| compound | system | method | remark | binding energy Eb of the yttrium 3d5/2 level with respect to the vacuum level of the surface without adsorbates (calibrated to one measured line) [eV] |
|---|---|---|---|---|
| adsorbate-free Y2O3(111) in the bixbyite structure | surface Y atom (bonded to 5 O, and to Cl of the adsorbate; 1.1 Å below the adsorbate-free surface's top heavy atom; Y-O 2.17 to 2.55 Å, Y-adsorbate Cl 2.91 Å) beside reacted HfCl4 (split into Cl3Hf (on O and Y) and Cl (on Y)), coverage 0.52 per nm² | r²SCAN ΔSCF on r²SCAN+rVV10 geometries | its lab check passed, but had no case like this; its calibration, in a metal, may not carry over; other products may be lower; less sure for a transition metal in a compound | 161.49 |